First-principles data

## a shorted capacitor of wurtzite Al0.67Sc0.33N (0001) between Au(001) electrodes, 8 cation planes thick, ordered alloy with zigzag chains of the rarer cation, fcc Au strained to fit the film, abrupt single-domain model, at the interface that the polarization points away from
r²SCAN+rVV10 results
remark: not checked against measurements
number of contacts per unit area between film Sc and electrode Au atoms: 9.6 per nm²
min. contact length (film Sc to electrode Au): 2.93 Å
average Sc(film)–Au(electrode) bond length: 3.11 Å